- VIr$_3$B$_4$ (space group P6$_3$/m, hexagonal): DFT-PBE volume 10.5 Å³ per atom
- TiMn6Ge6 (space group P6/mmm): DFT-PBE total magnetic moment per atom 0.94 μB/atom
- ordered BiSbSe$_{1.5}$Te$_{1.5}$ (space group Cm, monoclinic), at 3 GPa: PET-MAD-S 1.6+D3(BJ) (machine-learned potential) volume 28.7 Å³ per atom
- FeNi$_2$ (space group Cmmm, orthorhombic): MACE-MPA-0 (machine-learned potential) E$_{form}$ -0.07 eV atom⁻¹